formula; symmetry; case; theory; work function φ [eV]
Pd₄Pt₄Zn; No. 139; (110) face, 5.8 Å thick; LDA; 5.48
BaNiSi; P4/nmm; (101) surface, 11.1 Å film; optB88-vdW; 2.56
FeRh5Ga4; P4/mmm; (110) surface, 8.4 Å film; AM05; 4.66
Ag₂SrZn; No. 166; (11-20) face, 9.1 Å thick; r²SCAN+SOC; 3.50
GeLa₄Sb; No. 11; (100) face, 12.2 Å thick; r²SCAN; 2.36
Mg4NiO5; C2/m; (100) surface, 8.6 Å film; vdW-DF2; 4.48
Pt₅Sn; No. 65; (010) face, 11.9 Å thick; PBEsol; 5.52
MgScAu2; Fm-3m; (110) surface, 11.7 Å film; r²SCAN+SOC; 3.91